At the PBEsol level, interstitial F at the Σ11 (113)[1-10] symmetric tilt grain boundary in fluorite CoSi2 (solute coverage of 1.07 nm⁻²) (remark: not checked against measurements) shows a segregation energy relative to the equivalent site in bulk CoSi2 (negative if bound), most stable site of -2.86 eV.